First-principles data

We ran DFT-PBEsol on TiGe2O6 (C2) and found that its average distance d_avg from Ge to the 4 nearest atoms is 1.753 Å and its average distance d_avg from Ti to the 4 nearest atoms is 1.809 Å.